Simulation summary

Sc6As2PSb3 (C2/m) by SOGGA11 => atomic volume 23.2 Å^3/atom
ZrTe2 (010) (C2/m), 3.9-Å-thick slab by PET-OMAD-S (machine-learned potential) => specific surface energy 0.58 J m⁻²
PbSn3ZnNi2 (Cm) by GGA-PBEsol => bulk modulus 84 GPa
AlFeCrHf (F-43m) by GGA-PBEsol => maximum local spin moment 2.535 μ_B